Calculated properties

At the HSE06 level, a missing oxygen atom with 2 added fluorine atoms near the interface of SiO2 with the polar faces of GaN (interface 2 between GaN (N face, (000-1)) and amorphous SiO2, 1.4 Å into the SiO2) (remark: one site in one model; not checked against measurements) shows a binding energy (positive if bound) relative to 2 free F atoms (charge 0 before and after) of 9.48 eV and a binding energy (positive if bound) relative to 2 free F atoms (Fermi level at the CBM of GaN) of 9.48 eV.

At the HSE06 level, an O vacancy with added 2 F near the interface of orthorhombic Hf0.5Zr0.5O2(100) on amorphous SiO2 (5.7 Å into the amorphous SiO2 from interface 1) (remark: one site in one model; includes a wider rearrangement of the stack; not checked against measurements) shows a binding energy (positive if bound) relative to 2 free F atoms (Fermi level at the VBM of orthorhombic Hf0.5Zr0.5O2) of 4.94 eV and a binding energy (positive if bound) relative to 2 free F atoms (Fermi level at mid-gap of orthorhombic Hf0.5Zr0.5O2) of 10.51 eV.

At the HISS level, a complex of one oxygen vacancy and 2 fluorine atoms near the interface of amorphous SiO2 with the β-Ga2O3(-201) substrate (interface 1, 1.0 Å deep in β-Ga2O3) (remark: one site in one model; not checked against measurements) shows a binding energy (positive if bound) relative to 2 free F atoms (charge 0 before and after) of 9.84 eV, a binding energy (positive if bound) relative to 2 free F atoms (Fermi level at the VBM of β-Ga2O3) of 3.59 eV, a binding energy (positive if bound) relative to 2 free F atoms (Fermi level at mid-gap of β-Ga2O3) of 8.94 eV and a binding energy (positive if bound) relative to 2 free F atoms (Fermi level at the CBM of β-Ga2O3) of 9.84 eV.

According to HISS, an O vacancy with 2 F atoms added near the interface between orthorhombic HfO2(100) and amorphous SiO2 (0.7 Å beyond interface 1, inside orthorhombic HfO2) (remark: one site in one model; includes a wider rearrangement of the stack; not checked against measurements) has a binding energy (positive if bound) relative to 2 free F atoms (charge +1 before and after) of 9.02 eV and a binding energy (positive if bound) relative to 2 free F atoms (charge 0 before and after) of 12.15 eV.